{"compound": "tetragonal Ba2ZnN2(101) with a cubic ZnSe(110) overlayer, fit 3", "method": "r2SCAN+rVV10", "work of interfacial separation [J/m²]": 0.345, "shortest interatomic distance across the interface [Å]": 3.49, "interface dipole potential step ΔV [eV]": 2.06}
{"compound": "CaNi4P3", "space_group": "P4/mmm", "method": "r²SCAN", "elastic shear modulus [GPa]": 75, "elastic modulus (E) [GPa]": 192}
{"compound": "tetragonal SnO2(101) with a rhombohedral Ba3W2O9(11-20) overlayer", "method": "r2SCAN+rVV10", "work of interfacial separation [J/m²]": 0.953, "shortest interatomic distance across the interface [Å]": 2.16, "interface dipole potential step ΔV [eV]": -2.86}
{"compound": "tetragonal SrMoO4(001) with an orthorhombic ZrGe2(010) overlayer", "method": "r2SCAN+rVV10", "shortest interatomic distance across the interface [Å]": 2.06, "interface dipole potential step ΔV [eV]": 0.176}
{"compound": "ZrSe2/Mo0.5W0.5S2 van der Waals heterostructure", "method": "r2SCAN+rVV10 with HSE06 band edges", "conduction-band offset (ZrSe2 minus Mo0.5W0.5S2) [eV]": -0.896}
{"compound": "Fm-3m SrSe(100) on I-42d CuGaS2(110)", "method": "r2SCAN+rVV10 with HSE06 band edges", "valence-band offset (SrSe minus CuGaS2) [eV]": -0.488, "conduction-band offset (SrSe minus CuGaS2) [eV]": 0.268}
{"compound": "Zn(0001) bonded to YAlO3(100)", "method": "r2SCAN+rVV10", "vertical distance across the interface [Å]": 2.40}
{"compound": "Co(0001) bonded to NaCl(001)", "method": "r2SCAN+rVV10", "vertical distance across the interface [Å]": 2.82}
{"compound": "trigonal SrMg2Sb2(0001) with a hexagonal BaNiO3(10-10) overlayer", "method": "r2SCAN+rVV10", "work of interfacial separation [J/m²]": 1.02, "shortest interatomic distance across the interface [Å]": 2.02, "interface dipole potential step ΔV [eV]": -1.59}
{"compound": "hexagonal CdSe(10-10) with a cubic NaF(100) overlayer, fit 2", "method": "r2SCAN+rVV10", "work of interfacial separation [J/m²]": 0.269, "shortest interatomic distance across the interface [Å]": 2.41, "interface dipole potential step ΔV [eV]": -1.67}
{"compound": "film of CoIr on a-SiO2", "method": "r2SCAN with HSE06 band edges", "remark": "a learned potential made the glass; doubtful", "p-type SBH [eV]": 4.46}
{"compound": "AlOCl/WSTe van der Waals heterostructure", "method": "r2SCAN+rVV10 with HSE06 band edges", "conduction-band offset (AlOCl minus WSTe) [eV]": 1.52}